{"compound": "WMoS4", "space_group": "Pmm2", "method": "r2SCAN+rVV10", "first-step O2 uptake by mass [%]": 11.8}